Calculated properties

Formula	Space group	System	Theory	Result
Au1 Hg1 Pd2	Fm-3m, no. 225	-	r²SCAN	spectral width of the hyperbolic region 0.00 eV; chroma √(a*² + b*²) 6.8; L* 81; colour coordinate a* -1; yellowness (b*) 7; lowest of the three principal plasma energies 5.82 eV
silver subfluoride (Ag2F)	P-3m1, no. 164	-	r²SCAN	product λ⟨ω²⟩ of EPC constant and mean square phonon frequency 93.5 meV²; ω_log (r2SCAN, with any SOC correction) 12.9 meV
osmium disilicide	Cmce, no. 64	-	HSE06, on the structure from r2SCAN, of the electrons alone, at long wavelengths	HSE06 birefringence 0.137; HSE06 refractive index 3.786
Al4 Cu2 Li3	P-3m1, no. 164	-	r²SCAN	calculated density 3.51 g/cm3; energy above the lowest-energy combination of other phases 8 meV/atom; E_coh 3.23 eV per atom; electronic density of states at the Fermi level N(EF) 0.13 per eV per atom
N4 Sc3 Zr1	Cmmm, no. 65	-	r2SCAN with the coupling to phonons	γ (r2SCAN, with SOC correction if any) 3.66 mJ/(mol K²)
Ge1 Sb4 Sn1 Zn2	I-4, no. 82	-	HSEsol	calculated Eg^dir 0.57 eV; calculated density 5.76 g/cm3; energy above the lowest-energy combination of other phases 14 meV/atom
delafossite CuInO2	R-3m	-	HSE	calculated Eg 1.7 eV
LiMnVO4	Cmcm	-	r2SCAN+U	min. optical phonon freq. (Γ point) 107 1/cm
MgP4	P21/c	-	full matrix elements in PBEsol, on HSE06's bands	electron mobility calculated with full electron–phonon matrix elements 130 cm² V⁻¹ s⁻¹; hole mobility calculated with full matrix elements 160 cm² V⁻¹ s⁻¹
La1 O6 Sb1 Sn1	P312, no. 149	-	an optimally tuned hybrid (PBE-based, with a spin-orbit correction)	offset of the lowest direct gap above the band gap, calculated with the optimally tuned hybrid 0.12 eV
Ce1 O8 Th3	R-3m, no. 166	-	r²SCAN	bulk modulus B 197 GPa
Br1 Se4 Sn4	I4/m, no. 87	-	a learned potential	ΔE from this crystal to the lowest-energy alternative found by structure search (both optimized with a machine-learned interatomic potential) 2 meV/atom
Te1 V3(221)	Pm-3n, no. 223	-	r²SCAN	surface energy per unit area 1.9 J/m^2
Bi5 Pd3 Sr2	Cmc2_1, no. 36	-	r2SCAN+rVV10	shear modulus of elasticity 22 GPa; modulus of elasticity in tension 59 GPa
barium pentafluoroaluminate	P2_12_12_1, no. 19	-	r²SCAN	formation enthalpy -4.1 eV per atom
cobalt digermanide(201)	Cmce, no. 64	spin polarisation off	GGA-PBEsol	work function 4.8 eV